Computed values

r²SCAN predicts that MgCu$_{8}$In$_{3}$ [R3m] (remark: metallic, and in good metals electrons carry most of the heat) has a Pugh's ratio B/G of 2.36, a speed of sound (longitudinal) of 4.66 km/s, a S-wave velocity V$_{S}$ of 2.42 km/s, a v$_{m}$ of 2.71 km/s, a Debye temperature of 332 K and a minimum lattice thermal conductivity κ$_{min}$ of 0.89 W/m·K.
r2SCAN+rVV10 predicts that FrCaBr3 [Pm-3m] has an electric field gradient V$_{zz}$ at Fr of 0.00 ×10²¹ V/m², an electric field gradient V$_{zz}$ at Ca of 0.00 ×10²¹ V/m², an electric field gradient V$_{zz}$ at Br of 7.99 ×10²¹ V/m², an asymmetry parameter of the electric field gradient at Br of 0.00, a magnitude of the Br quadrupole coupling constant of 59.7 MHz and a highest ν$_{NQR}$(Br) of 29.8 MHz.
r²SCAN gives La$_{3}$CoSn [P-1] an elastic stiffness C24 of 9.3 GPa, an elastic stiffness C25 of -2.9 GPa, an elastic stiffness C26 of -2.3 GPa, an elastic stiffness C34 of 2.6 GPa, an elastic stiffness C35 of -4.2 GPa and an elastic stiffness C36 of -2.1 GPa.
r²SCAN gives Mg$_{3}$Cu$_{8}$In [P3m1] a bulk elastic modulus of 109 GPa.